{"formula": "reaction IrCp(CO)2* → Ir(CO)2* + (Cp)* on Ir(211) precovered with 5.5 H per nm²", "case": "simulation cell of 1.82 nm² in the surface plane", "xc": "harmonic transition-state theory on rev-vdW-DF2", "remark": "this method missed its lab check on clean surfaces' barriers; an adsorbate's ring lies on the surface, and has nearly left its metal; the saddle is mainly another motion than the bond's breaking; may be too fast, as any rise to the separated fragments isn't counted", "log10 k_fwd (s⁻¹) at 200 °C": 11.2, "log10 k_fwd (s⁻¹) at 300 °C": 11.5, "log10 k_fwd (s⁻¹) at 400 °C": 11.8}
{"formula": "CHCHCCHCHCHCCH(ads) → CHCHCCHCHCHCC(ads) + H(ads) on the Rh(100) surface", "xc": "harmonic transition-state theory on optB88-vdW//rev-vdW-DF2", "remark": "the same calculation in rev-vdW-DF2 missed its lab check on barriers", "log10 k_fwd (s⁻¹) at 200 °C": 4.7, "log10 k_fwd (s⁻¹) at 300 °C": 6.2, "log10 k_fwd (s⁻¹) at 400 °C": 7.3, "log₁₀(k_−1/s⁻¹), reverse step, per site with θ = 1 for each reacting adsorbate, T = 300 °C": 7.3}